Simulation summary

* monoclinic ordered MoS₀.₂₅Se₀.₇₅Te (Pm, No. 6): rev-vdW-DF2 orientationally averaged effective hole mass (harmonic average) 1.161 m₀
* tetragonal ordered CdSe₀.₈Te₀.₂ (I4̄m2, No. 119): DFT-PBEsol orientationally averaged effective hole mass (harmonic average) 0.120 m₀
* cubic barium metastannate (Pm3̄m, No. 221): DFT-PBE (remark: doubtful) orientationally averaged effective hole mass (harmonic average) 1.026 m₀
* tetragonal ordered Mg₀.₈Cd₀.₂O (I4/m, No. 87): DFT-PBE (remark: doubtful) orientationally averaged effective hole mass (harmonic average) 1.671 m₀